{"formula": "amorphous 1:4:1 indium-gallium-zinc oxide", "case": "O atom (bonded to 3 Ga; 2.72 Å from the defect) at interstitial H (charge -1; as H on metal; nearest metals Zn at 1.6 Å, Ga at 1.8 Å, Ga at 2.4 Å, Ga at 2.8 Å and Ga at 2.9 Å)", "xc": "r2SCAN", "remark": "not checked against measurements; a learned potential made the glass; usually not the lowest form at this charge; includes a lasting rearrangement of the glass; without the cell's charged background, about 0.2 eV higher per unit of positive charge; with the core hole its sign may differ", "initial-state contribution to the O 1s binding energy shift from the average over O atoms in the defect-free film [eV]": -0.03, "initial-state O 1s core-level binding energy shift relative to the same atom in the defect-free structure [eV]": -0.32}
{"formula": "amorphous Ga-Zn oxide (Ga:Zn = 2:1)", "case": "O atom (bonded to 3 Ga; 3.48 Å from the defect) at an O vacancy holding one H (charge +1; as H on metal; the missing O was bonded to 2 Ga and 1 Zn; nearest metals Ga at 1.6 Å, Zn at 2.4 Å, Ga at 2.4 Å, Ga at 3.1 Å and Ga at 3.1 Å)", "xc": "r2SCAN", "remark": "not checked against measurements; a learned potential made the glass; without the cell's charged background, about 0.2 eV higher per unit of positive charge; with the core hole its sign may differ", "initial-state contribution to the O 1s binding energy shift from the average over O atoms in the defect-free film [eV]": 0.53, "initial-state O 1s core-level binding energy shift relative to the same atom in the defect-free structure [eV]": -0.05}
{"formula": "amorphous ternary oxide containing indium and gallium in a mole ratio of 1 to 2", "case": "O atom (bonded to 1 In and 2 Ga; 3.03 Å from the defect) at an O vacancy (charge +2; the missing O was bonded to 3 Ga; nearest metals Ga at 2.1 Å, Ga at 2.4 Å, Ga at 2.5 Å, In at 3.2 Å and Ga at 3.3 Å)", "xc": "r2SCAN", "remark": "not checked against measurements; a learned potential made the glass; without the cell's charged background, about 0.2 eV higher per unit of positive charge; with the core hole its sign may differ", "initial-state contribution to the O 1s binding energy shift from the average over O atoms in the defect-free film [eV]": 0.26, "initial-state O 1s core-level binding energy shift relative to the same atom in the defect-free structure [eV]": 0.01}
{"formula": "amorphous ternary oxide containing gallium and zinc in a mole ratio of 5 to 1", "case": "O atom (bonded to 3 Ga and 1 Zn; 3.28 Å from the defect) at interstitial H (charge -1; as H on metal; nearest metals Ga at 1.6 Å, Zn at 2.0 Å, Ga at 3.1 Å, Zn at 3.1 Å and Zn at 3.2 Å)", "xc": "r2SCAN", "remark": "not checked against measurements; a learned potential made the glass; usually not the lowest form at this charge; includes a lasting rearrangement of the glass; without the cell's charged background, about 0.2 eV higher per unit of positive charge; with the core hole its sign may differ", "initial-state contribution to the O 1s binding energy shift from the average over O atoms in the defect-free film [eV]": 0.54, "initial-state O 1s core-level binding energy shift relative to the same atom in the defect-free structure [eV]": 0.02}
{"formula": "amorphous ternary oxide containing indium and zinc in a mole ratio of 1 to 2", "case": "O atom (bonded to 1 In and 3 Zn; 3.54 Å from the defect) at interstitial H (charge -1; as a hydroxyl; nearest metals Zn at 2.5 Å, Zn at 2.7 Å, In at 2.8 Å, Zn at 2.8 Å and In at 3.1 Å)", "xc": "r2SCAN", "remark": "not checked against measurements; a learned potential made the glass; it may ionize in a larger cell; metals trap two of the electrons, and in HSE06 such forms are almost never as stable as charge +1; includes a lasting rearrangement of the glass; without the cell's charged background, about 0.2 eV higher per unit of positive charge; with the core hole its sign may differ", "initial-state contribution to the O 1s binding energy shift from the average over O atoms in the defect-free film [eV]": 0.27, "initial-state O 1s core-level binding energy shift relative to the same atom in the defect-free structure [eV]": 0.06}
{"formula": "amorphous ternary oxide containing gallium and zinc in a mole ratio of 1 to 1", "case": "O atom (bonded to 2 Ga and 2 Zn; 3.03 Å from the defect) at an O vacancy (charge +2; the missing O was bonded to 1 Ga and 2 Zn; nearest metals Zn at 2.5 Å, Zn at 2.5 Å, Ga at 2.8 Å, Ga at 3.1 Å and Ga at 3.4 Å)", "xc": "r2SCAN", "remark": "not checked against measurements; a learned potential made the glass; includes a lasting rearrangement of the glass; without the cell's charged background, about 0.2 eV higher per unit of positive charge; with the core hole its sign may differ", "initial-state contribution to the O 1s binding energy shift from the average over O atoms in the defect-free film [eV]": 0.62, "initial-state O 1s core-level binding energy shift relative to the same atom in the defect-free structure [eV]": -0.01}
{"formula": "a-InGaZnO₄ obtained at a quenching rate of 270 K ps⁻¹", "case": "O atom (bonded to 1 In and 3 Ga; 2.51 Å from the defect) at an O vacancy with one H 2.7 Å away (charge -1; as H on metal; the missing O was bonded to 1 In, 1 Ga and 1 Zn; the metals nearest to the vacant site are In at 1.3 Å, Ga at 1.6 Å, Zn at 2.7 Å, In at 3.1 Å and Ga at 3.4 Å)", "xc": "r2SCAN", "remark": "not checked against measurements; a learned potential made the glass; metals trap two of the electrons, and in HSE06 such forms are almost never as stable as charge +1; without the cell's charged background, about 0.2 eV higher per unit of positive charge; with the core hole its sign may differ", "initial-state contribution to the O 1s binding energy shift from the average over O atoms in the defect-free film [eV]": 0.65, "initial-state O 1s core-level binding energy shift relative to the same atom in the defect-free structure [eV]": -0.21}
{"formula": "amorphous ternary oxide containing indium and gallium in a mole ratio of 1 to 5", "case": "O atom (bonded to 2 In and 2 Ga; to 1 In and 2 Ga without the defect; 3.22 Å from the defect) at an O vacancy holding one H (charge -1; as H on metal; the missing O was bonded to 1 In and 2 Ga; nearest metals Ga at 1.8 Å, In at 2.1 Å, Ga at 2.1 Å, Ga at 3.4 Å and Ga at 3.6 Å)", "xc": "r2SCAN", "remark": "not checked against measurements; a learned potential made the glass; metals trap two of the electrons, and in HSE06 such forms are almost never as stable as charge +1; without the cell's charged background, about 0.2 eV higher per unit of positive charge; with the core hole its sign may differ", "initial-state contribution to the O 1s binding energy shift from the average over O atoms in the defect-free film [eV]": 0.25, "initial-state O 1s core-level binding energy shift relative to the same atom in the defect-free structure [eV]": 0.57}
{"formula": "amorphous ternary oxide containing indium and gallium in a mole ratio of 1 to 1", "case": "O atom (bonded to 3 In and 1 Ga; 3.52 Å from the defect) at an O vacancy holding one H (charge -1; as H on metal; the missing O was bonded to 2 In and 2 Ga; nearest metals Ga at 1.9 Å, In at 2.1 Å, In at 2.2 Å, Ga at 2.3 Å and Ga at 3.6 Å)", "xc": "r2SCAN", "remark": "not checked against measurements; a learned potential made the glass; metals trap two of the electrons, and in HSE06 such forms are almost never as stable as charge +1; without the cell's charged background, about 0.2 eV higher per unit of positive charge; with the core hole its sign may differ", "initial-state contribution to the O 1s binding energy shift from the average over O atoms in the defect-free film [eV]": 0.48, "initial-state O 1s core-level binding energy shift relative to the same atom in the defect-free structure [eV]": 0.07}
{"formula": "amorphous In-Ga-Zn oxide (In:Ga:Zn = 2:3:1)", "case": "O atom (of a hydroxyl; neighbours Zn at 1.94 Å (which has 5 O), In at 2.05 Å (6 O), In at 2.52 Å (6 O); H at 1.004 Å; 1.0 Å from the defect) at interstitial H (charge -1; as a hydroxyl; nearest metals Ga at 2.3 Å, Zn at 2.5 Å, In at 2.6 Å, Ga at 3.1 Å and In at 3.1 Å)", "xc": "r2SCAN", "remark": "not checked against measurements; a learned potential made the glass; metals trap two of the electrons, and in HSE06 such forms are almost never as stable as charge +1; includes a lasting rearrangement of the glass; without the cell's charged background, about 0.2 eV higher per unit of positive charge; with the core hole its sign may differ", "initial-state contribution to the O 1s binding energy shift from the average over O atoms in the defect-free film [eV]": 0.64, "initial-state O 1s core-level binding energy shift relative to the same atom in the defect-free structure [eV]": 0.52}
{"formula": "amorphous ternary oxide containing indium and zinc in a mole ratio of 1 to 5", "case": "O atom (bonded to 4 Zn; 3.35 Å from the defect) at an O vacancy with one H 2.3 Å away (charge -1; as H on metal; the missing O was bonded to 1 In and 4 Zn; the metals nearest to the vacant site are Zn at 1.5 Å, Zn at 1.7 Å, Zn at 2.0 Å, Zn at 2.4 Å and In at 2.4 Å)", "xc": "r2SCAN", "remark": "not checked against measurements; a learned potential made the glass; it may ionize in a larger cell; metals trap two of the electrons, and in HSE06 such forms are almost never as stable as charge +1; without the cell's charged background, about 0.2 eV higher per unit of positive charge; with the core hole its sign may differ", "initial-state contribution to the O 1s binding energy shift from the average over O atoms in the defect-free film [eV]": -0.28, "initial-state O 1s core-level binding energy shift relative to the same atom in the defect-free structure [eV]": -0.13}
{"formula": "amorphous ternary oxide containing indium and gallium in a mole ratio of 2 to 1", "case": "O atom (bonded to 2 In and 2 Ga; 3.63 Å from the defect) at an O vacancy (charge +2; the missing O was bonded to 3 In; nearest metals In at 1.8 Å, In at 2.1 Å, In at 2.5 Å, In at 3.3 Å and Ga at 3.3 Å)", "xc": "r2SCAN", "remark": "not checked against measurements; a learned potential made the glass; includes a lasting rearrangement of the glass; without the cell's charged background, about 0.2 eV higher per unit of positive charge; with the core hole its sign may differ", "initial-state contribution to the O 1s binding energy shift from the average over O atoms in the defect-free film [eV]": 0.34, "initial-state O 1s core-level binding energy shift relative to the same atom in the defect-free structure [eV]": -0.04}
{"formula": "amorphous 3:2:1 indium-gallium-zinc oxide", "case": "O atom (bonded to 2 In and 1 Ga; 3.50 Å from the defect) at an O vacancy (charge +2; the missing O was bonded to 1 In and 2 Ga; nearest metals In at 2.3 Å, Ga at 2.3 Å, Ga at 2.4 Å, In at 2.9 Å and In at 3.4 Å)", "xc": "r2SCAN", "remark": "not checked against measurements; a learned potential made the glass; includes a lasting rearrangement of the glass; without the cell's charged background, about 0.2 eV higher per unit of positive charge; with the core hole its sign may differ", "initial-state contribution to the O 1s binding energy shift from the average over O atoms in the defect-free film [eV]": 0.18, "initial-state O 1s core-level binding energy shift relative to the same atom in the defect-free structure [eV]": -0.17}
{"formula": "amorphous ternary oxide containing gallium and zinc in a mole ratio of 1 to 5", "case": "O atom (neighbours Ga at 1.84 Å (which has 4 O), Zn at 2.03 Å (4 O), Zn at 2.09 Å (4 O), Zn at 2.17 Å (3 O); 2.99 Å from the defect) at an O vacancy holding one H (charge +1; as H on metal; the missing O was bonded to 1 Ga and 2 Zn; nearest metals Zn at 1.7 Å, Zn at 1.8 Å, Ga at 2.9 Å, Zn at 3.0 Å and Zn at 3.5 Å)", "xc": "r2SCAN", "remark": "not checked against measurements; a learned potential made the glass; without the cell's charged background, about 0.2 eV higher per unit of positive charge; with the core hole its sign may differ", "initial-state contribution to the O 1s binding energy shift from the average over O atoms in the defect-free film [eV]": -0.02, "initial-state O 1s core-level binding energy shift relative to the same atom in the defect-free structure [eV]": 0.39}
{"formula": "Ga₂O₃ in the amorphous state", "case": "O atom (bonded to 3 Ga; 2.45 Å from the defect) (the lower in shift of 2 such) at interstitial H (charge -1; as a hydroxyl; nearest metals Ga at 2.5 Å, Ga at 2.6 Å, Ga at 3.1 Å, Ga at 3.1 Å and Ga at 3.2 Å)", "xc": "r2SCAN", "remark": "not checked against measurements; a learned potential made the glass; metals trap two of the electrons; includes a lasting rearrangement of the glass; without the cell's charged background, about 0.2 eV higher per unit of positive charge; with the core hole its sign may differ", "initial-state contribution to the O 1s binding energy shift from the average over O atoms in the defect-free film [eV]": -0.58, "initial-state O 1s core-level binding energy shift relative to the same atom in the defect-free structure [eV]": -0.44}
{"formula": "amorphous 1:2:1 indium-gallium-zinc oxide", "case": "O atom (bonded to 1 In, 1 Ga and 1 Zn; 2.67 Å from the defect) at an O vacancy (charge 0; the missing O was bonded to 1 In and 2 Ga; nearest metals Ga at 1.6 Å, In at 1.9 Å, Ga at 2.4 Å, Zn at 2.8 Å and In at 3.6 Å)", "xc": "r2SCAN", "remark": "not checked against measurements; a learned potential made the glass; with the core hole its sign may differ", "initial-state contribution to the O 1s binding energy shift from the average over O atoms in the defect-free film [eV]": 0.22, "initial-state O 1s core-level binding energy shift relative to the same atom in the defect-free structure [eV]": 0.11}
{"formula": "amorphous ternary oxide containing indium and zinc in a mole ratio of 1 to 3", "case": "O atom (bonded to 3 In and 2 Zn; to 2 In and 2 Zn without the defect; 3.72 Å from the defect) at an O vacancy with one H 3.4 Å away (charge -1; as H on metal; the missing O was bonded to 3 In and 1 Zn; the metals nearest to the vacant site are In at 1.7 Å, Zn at 2.0 Å, Zn at 2.2 Å, Zn at 2.7 Å and Zn at 3.0 Å)", "xc": "r2SCAN", "remark": "not checked against measurements; a learned potential made the glass; it may ionize in a larger cell; metals trap two of the electrons, and in HSE06 such forms are almost never as stable as charge +1; without the cell's charged background, about 0.2 eV higher per unit of positive charge; with the core hole its sign may differ", "initial-state contribution to the O 1s binding energy shift from the average over O atoms in the defect-free film [eV]": -0.20, "initial-state O 1s core-level binding energy shift relative to the same atom in the defect-free structure [eV]": -0.08}
{"formula": "amorphous In-Ga-Zn oxide (In:Ga:Zn = 3:1:2)", "case": "O atom (bonded to 3 In and 1 Zn; 2.75 Å from the defect) at an O vacancy holding two H (charge 0; as two H on metals; the missing O was bonded to 4 In; nearest metals In at 2.1 Å, In at 2.2 Å, In at 2.5 Å, In at 2.5 Å and Ga at 3.6 Å)", "xc": "r2SCAN", "remark": "not checked against measurements; a learned potential made the glass; with the core hole its sign may differ", "initial-state contribution to the O 1s binding energy shift from the average over O atoms in the defect-free film [eV]": 0.19, "initial-state O 1s core-level binding energy shift relative to the same atom in the defect-free structure [eV]": 0.34}
{"formula": "amorphous 5:1:6 indium-gallium-zinc oxide", "case": "O atom (bonded to 3 In and 1 Zn; 3.75 Å from the defect) at interstitial H (charge +1; as a hydroxyl; nearest metals In at 2.6 Å, In at 2.7 Å, In at 2.7 Å, Zn at 2.9 Å and Ga at 2.9 Å)", "xc": "r2SCAN", "remark": "not checked against measurements; a learned potential made the glass; includes a lasting rearrangement of the glass; without the cell's charged background, about 0.2 eV higher per unit of positive charge; with the core hole its sign may differ", "initial-state contribution to the O 1s binding energy shift from the average over O atoms in the defect-free film [eV]": -0.18, "initial-state O 1s core-level binding energy shift relative to the same atom in the defect-free structure [eV]": 0.14}
{"formula": "amorphous In-Zn oxide (In:Zn = 5:1)", "case": "O atom (bonded to 4 In; 2.43 Å from the defect) at an O vacancy (charge +2; the missing O was bonded to 4 In; nearest metals In at 2.0 Å, In at 2.5 Å, In at 2.9 Å, In at 3.0 Å and Zn at 3.2 Å)", "xc": "r2SCAN", "remark": "not checked against measurements; a learned potential made the glass; includes a lasting rearrangement of the glass; without the cell's charged background, about 0.2 eV higher per unit of positive charge; with the core hole its sign may differ", "initial-state contribution to the O 1s binding energy shift from the average over O atoms in the defect-free film [eV]": -0.16, "initial-state O 1s core-level binding energy shift relative to the same atom in the defect-free structure [eV]": -0.04}
{"formula": "amorphous Ga-Zn oxide (Ga:Zn = 1:2)", "case": "O atom (neighbours Ga at 1.81 Å (which has 3 O), Ga at 1.85 Å (4 O), Zn at 1.92 Å (3 O); 2.54 Å from the defect) at an O vacancy (charge 0; the missing O was bonded to 3 Ga and 1 Zn; nearest metals Ga at 1.6 Å, Ga at 1.7 Å, Ga at 2.1 Å, Zn at 2.4 Å and Ga at 3.1 Å)", "xc": "r2SCAN", "remark": "not checked against measurements; a learned potential made the glass; with the core hole its sign may differ", "initial-state contribution to the O 1s binding energy shift from the average over O atoms in the defect-free film [eV]": 0.79, "initial-state O 1s core-level binding energy shift relative to the same atom in the defect-free structure [eV]": 0.49}
{"formula": "amorphous In-Ga-Zn oxide (In:Ga:Zn = 3:1:1)", "case": "O atom (bonded to 3 In and 1 Ga; 2.81 Å from the defect) at an O vacancy holding one H (charge +1; as H on metal; the missing O was bonded to 4 In; nearest metals In at 2.1 Å, In at 2.2 Å, In at 2.6 Å, In at 2.6 Å and In at 3.7 Å)", "xc": "r2SCAN", "remark": "not checked against measurements; a learned potential made the glass; without the cell's charged background, about 0.2 eV higher per unit of positive charge; with the core hole its sign may differ", "initial-state contribution to the O 1s binding energy shift from the average over O atoms in the defect-free film [eV]": 0.87, "initial-state O 1s core-level binding energy shift relative to the same atom in the defect-free structure [eV]": 0.24}
{"formula": "amorphous ternary oxide containing indium and gallium in a mole ratio of 3 to 1", "case": "O atom (bonded to 3 In; 3.54 Å from the defect) at interstitial H (charge -1; as H on metal; nearest metals In at 2.0 Å, In at 2.1 Å, In at 2.1 Å, In at 2.4 Å and In at 4.0 Å)", "xc": "r2SCAN", "remark": "not checked against measurements; a learned potential made the glass; usually not the lowest form at this charge; without the cell's charged background, about 0.2 eV higher per unit of positive charge; with the core hole its sign may differ", "initial-state contribution to the O 1s binding energy shift from the average over O atoms in the defect-free film [eV]": -0.51, "initial-state O 1s core-level binding energy shift relative to the same atom in the defect-free structure [eV]": -0.14}
{"formula": "In₂O₃ in the amorphous state", "case": "O atom (bonded to 4 In; 3.01 Å from the defect) at an O vacancy (charge 0; the missing O was bonded to 4 In; nearest metals In at 1.8 Å, In at 1.9 Å, In at 2.2 Å, In at 2.9 Å and In at 3.5 Å)", "xc": "r2SCAN", "remark": "not checked against measurements; a learned potential made the glass; it may ionize in a larger cell; with the core hole its sign may differ", "initial-state contribution to the O 1s binding energy shift from the average over O atoms in the defect-free film [eV]": -0.26, "initial-state O 1s core-level binding energy shift relative to the same atom in the defect-free structure [eV]": -0.08}